DFT (r2SCAN) run on additional lithium atom in the amorphous Ta₅₀N₃₂O₁₈ matrix, relaxed from the largest voids, mean over sites (remark: a learned potential made the glass) finished: Li Bader charge in the transition state for the lowest-barrier migration hop = 0.88 e, VB(Li) at the TS of the lowest-Ea hop = 3.0 Å^3, magnetic moment of Li at the saddle point of the lowest-barrier hop = 0 Bohr magnetons, closest-atom distance from Li at the transition state of the lowest-barrier diffusion hop = 1.80 Å
hybrid DFT (HSE06) run on zincite (ZnO), P-for-O substitution (P_O), net spin 0 μB at charge +1 and 1 μB at charge 0 (remark: one charge is never the lowest (negative U); a lower electronic state was found; such energies were too low in their lab check) finished: vertical photoionization energy for electron emission from charge state 0 = 2.48 eV, vertical optical emission energy, defect to valence band, charge 0 before capture = 0.06 eV
r2SCAN on HSE06 geometries run on HfO₂ [Pca2₁], Y-for-Hf substitution next to an Al-for-Hf substitution (Y_Hf–Al_Hf), charge -1, spin 1/2, about C1 symmetry, nucleus: O with 2 Hf at 2.05 to 2.09 Å and 1 Y at 2.13 Å, 2.93 Å from the atom with the most spin (remark: this charge is never the stable one; the electron may be partly the host's own) finished: Voronoi spin population of the atom = 0.023 electrons
r2SCAN on HSE06 geometries run on 4H-SiC, Mg-for-Si substitution next to a B-for-Si substitution (Mg_Si–B_Si), 4H polytype, charge +1, spin 1, on the quasi-cubic site of Si and the quasi-cubic site of Si, about C1 symmetry, nucleus: C with 4 Si at 1.88 to 1.90 Å, 2.93 Å from the atom with the most spin finished: Voronoi spin population of the atom = 0.060 electrons